Q: What does r²SCAN give for Ca2Ag (P-62m) (remark: doubtful)?
A: The near-Fermi-level density of states (DOS, window half-width ≈ 0.2 eV) is 0.627 states/eV per atom.

Q: What does BEEF-vdW give for the Ca₄Ba₃(001) surface (I4/mmm, No. 139) (15.5 Å film)?
A: The near-Fermi-level density of states (DOS, window half-width ≈ 0.2 eV) is 1.598 states/eV per atom.

Q: What does LDA give for FeYGe (I4/mmm, No. 139)?
A: The near-Fermi-level density of states (DOS, window half-width ≈ 0.2 eV) is 0.555 states/eV per atom, the maximum atom-resolved spin moment is 0.001 μ_B and the electron spin polarization in an energy window around E_F is -28.67 %.

Task: estimate the HSE result for the AgAuMn(110) surface (I4mm, No. 107) (11.7 Å film).
Answer: near-Fermi-level density of states (DOS, window half-width ≈ 0.2 eV) 0.305 states/eV per atom and maximum atom-resolved spin moment 4.538 μ_B

Task: estimate the GGA-PBEsol result for the CuV₉(010) surface (Cmmm, No. 65) (4.0 Å film).
Answer: near-Fermi-level density of states (DOS, window half-width ≈ 0.2 eV) 1.529 states/eV per atom

Task: estimate the LDA result for Cu₂AgNi (I4/mmm, No. 139).
Answer: near-Fermi-level density of states (DOS, window half-width ≈ 0.2 eV) 0.453 states/eV per atom and average electron speed at the Fermi level 5.564 10⁵ m/s

Task: estimate the r²SCAN result for AgPdSr₂ (P2₁/m, No. 11).
Answer: near-Fermi-level density of states (DOS, window half-width ≈ 0.2 eV) 0.466 states/eV per atom

Q: What does r2SCAN+rVV10 give for Ni₄Ru (I4/m, No. 87)?
A: The near-Fermi-level density of states (DOS, window half-width ≈ 0.2 eV) is 1.365 states/eV per atom.

Task: estimate the HSE result for a slab model of the (111) surface of Ni₆Y₂B (about 9 Å thick (on the ordered crystal's own axes)).
Answer: near-Fermi-level density of states (DOS, window half-width ≈ 0.2 eV) 0.394 states/eV per atom

Task: estimate the GGA-PBEsol result for the InRh₂Ba(112̄0) surface (R3̄m, No. 166) (6.9 Å film).
Answer: near-Fermi-level density of states (DOS, window half-width ≈ 0.2 eV) 0.677 states/eV per atom

Task: estimate the r2SCAN+SOC result for the PdSrP(100) surface (I4₁md, No. 109) (8.4 Å film).
Answer: near-Fermi-level density of states (DOS, window half-width ≈ 0.2 eV) 0.618 states/eV per atom

Task: estimate the optB88-vdW result for the RuBa₂LiO₆(110) surface (Fm3̄m, No. 225) (11.3 Å film).
Answer: near-Fermi-level density of states (DOS, window half-width ≈ 0.2 eV) 0.531 states/eV per atom, electron spin polarization in an energy window around E_F 48.00 % and maximum atom-resolved spin moment 0.584 μ_B